{"compound": "reaction Ru(C2H5)Cp(CO)2* → Ru(C2H5)Cp(CO)* + CO* on Ru(0001) precovered with 1.3 (Cp) per nm²", "system": "1.59 nm² of surface per periodic cell", "method": "harmonic transition-state theory on RPBE//rev-vdW-DF2", "remark": "may be too fast, as any rise to the separated fragments isn't counted", "log₁₀ of the forward rate constant k_f (s⁻¹) at 200 °C": 11.7, "log₁₀ of the forward rate constant k_f (s⁻¹) at 300 °C": 11.9, "log₁₀ of the forward rate constant k_f (s⁻¹) at 400 °C": 12.0, "common logarithm of the reaction probability per surface collision from the gas phase at 300 °C, layer blocking not included": -5.5}
{"compound": "the reaction Al(CH3)F* → Al(CH3)* + F* on Mo(321)", "method": "harmonic transition-state theory on rev-vdW-DF2", "remark": "this method missed its lab check on barriers", "log₁₀ of the forward rate constant k_f (s⁻¹) at 200 °C": 11.7, "log₁₀ of the forward rate constant k_f (s⁻¹) at 300 °C": 11.9, "log₁₀ of the forward rate constant k_f (s⁻¹) at 400 °C": 12.0, "log10 of the backward rate constant in site⁻¹ s⁻¹ at 300 °C and unit coverages": 9.8}